Simulation summary

| Compound | Space group | System | Functional | Remark | Surface energy per unit area [J/m2] |
|---|---|---|---|---|---|
| strontium peroxide (SrO$_{2}$) | No. 71 | (100) surface, t$_{film}$ = 10.5 Å | HISS | doubtful: it includes the strain energy of another functional's geometry | 0.87 |